DFT results

Calculations on Eu2MgWO6 (I4/m) with HSE06 hybrid DFT yield a calculated band gap of 1.3 eV. With r2SCAN+rVV10, we obtain for Sr2Pd2Bi3 (Cmcm) a resistivity times mean free path along worst axis of 54.1 ×10⁻¹⁶ Ω m². With r2SCAN meta-GGA, we obtain for LiCaHg (Cmcm) a colour CIELAB (L*) of 90, a colour CIELAB (a*) of -1, a colour CIELAB (b*) of 0.00 and a colour CIELAB (C*) of 1. With r2SCAN meta-GGA, we obtain for ZrPd5Pt6 (Immm) a unscreened plasma energy of free electrons of 4.14 eV, a least unscreened plasma energy over polarisations of 3.95 eV, a plasmonic quality −ε1/ε2 at 633 nm of 0.49, a sunlight absorbed by an opaque piece of 29 %, a daylight through a 10 nm film of 19 % and a width of hyperbolic range of 0.00 eV. Calculations on Ba20RhRu11O48 (Pm) with HSE06 hybrid DFT yield a calculated least direct gap of 0.63 eV. With r2SCAN+U, we obtain for orthorhombic Cr2Mo3O12 (Pbcn) an electron effective mass of 6.10 m_e. With r2SCAN meta-GGA, we obtain for Ca2NiP2 (C2/m) a mean Bader charge (Ca) of 1.41 e, a mean Bader charge (Ni) of -0.31 e and a mean Bader charge (P) of -1.25 e. With r2SCAN+rVV10, we obtain for Na3TlCl6 (C2) an electron effective mass of 1.30 m_e. With HSE06 hybrid DFT, we obtain for CsCaVO4 (P21/m) a calculated band gap of 5.6 eV. Calculations on CaZr5N6 (C2/m) with r2SCAN meta-GGA yield a daylight through a 10 nm film of 81 %, a width of hyperbolic range of 0.00 eV and a mean interband ε2 from 800 to 2500 nm of 25. With r2SCAN meta-GGA, we obtain for Sr2Ir2InSi (P4mm) a mean interband ε2 from 800 to 2500 nm of 15. Calculations on Mn2UPuO8 (Cmmm) with r2SCAN+U yield a volume of 13 Å³/atom. Calculations on GaV2O6 (Cm) with r2SCAN+U yield an electron density of states mass of 4.3 m_e, an effective density of conduction states at 300 K of 2.3e+20 per cm³, a distance to the next conduction band of its spin of 0.54 eV, a distance to the conduction bottom of the other spin of 0.10 eV, a hole mass of 8.4 m_e and a hole density of states mass of 8.8 m_e. Calculations on Rh2CdIn (Fm-3m) with r2SCAN meta-GGA yield a plasma frequency of 5.32 eV, a rms Fermi velocity of 6.92 ×10⁵ m/s and a resistivity times mean free path of 13.7 ×10⁻¹⁶ Ω m². Calculations on C7H5CuN4S (P21/c) with r2SCAN+rVV10 shifted to the HSE06 gap yield a refractive index at long wavelengths of 1.97, an electronic permittivity of 3.88, a refractive index at 589 nm of 2.10, a birefringence at long wavelengths of 0.328, a birefringence at 589 nm of 0.396 and an onset of direct absorption at 1 per μm of 2.57 eV. With r2SCAN+rVV10, we obtain for MgBi3 (Imm2) a plasma frequency of 5.93 eV, a rms Fermi velocity of 8.03 ×10⁵ m/s, a resistivity times mean free path of 13.2 ×10⁻¹⁶ Ω m², a lowest plasma frequency of 3.90 eV, a highest plasma frequency of 8.20 eV and a resistivity times mean free path along best axis of 8.33 ×10⁻¹⁶ Ω m². With r2SCAN meta-GGA, we obtain for K2Cu4Sc4S9 (C2/m) an electron density of states mass of 2.0 m_e, an effective density of conduction states at 300 K of 7.3e+19 per cm³, a distance to the next conduction band of 0.50 eV, a hole mass of 0.79 m_e, a hole density of states mass of 0.94 m_e and an effective density of valence states at 300 K of 2.3e+19 per cm³. Calculations on Ca2La2Zn3 (R-3m) with r2SCAN meta-GGA yield a plasma frequency of 1.89 eV, a rms Fermi velocity of 2.90 ×10⁵ m/s, a resistivity times mean free path of 43.0 ×10⁻¹⁶ Ω m², a lowest plasma frequency of 1.34 eV, a highest plasma frequency of 2.10 eV and a resistivity times mean free path along best axis of 34.9 ×10⁻¹⁶ Ω m². Calculations on Ba2MgPd3Sb4 (P-4m2) with r2SCAN+rVV10 yield an interband ε2 (3 eV) of 10 and an interband ε2 (5 eV) of 7.6. Calculations on TaFe4 (I4/m) with r2SCAN meta-GGA yield a nearest neighbours (Fe–Fe) of 2.49 Å and a nearest neighbours (Ta–Fe) of 2.61 Å. Calculations on AgCu2O2(SO4)2 (C2/m) with r2SCAN meta-GGA yield a plasma frequency of 0.35 eV, a rms Fermi velocity of 1.21 ×10⁵ m/s, a resistivity times mean free path of 511 ×10⁻¹⁶ Ω m², a lowest plasma frequency of 0.06 eV, a highest plasma frequency of 0.51 eV and a resistivity times mean free path along best axis of 249 ×10⁻¹⁶ Ω m². With r2SCAN+rVV10, we obtain for Rb2PtI4Cl2 (C2/m) a hole mass (along b) of 0.52 m_e, a hole mass (along c) of 0.62 m_e and a hole mass (normal to the bc plane) of 10 m_e. With r2SCAN meta-GGA, we obtain for CrNiPt2 (I4/mmm) a volume of 14 Å³/atom. With r2SCAN+U, we obtain for Zn2MnSiO6 (P21) an electron density of states mass of 5.7 m_e, an effective density of conduction states at 300 K of 3.4e+20 per cm³, a distance to the next conduction band of its spin of 0.00 eV, a distance to the conduction bottom of the other spin of 1.46 eV, a hole mass of 7.8 m_e and a hole density of states mass of 7.1 m_e.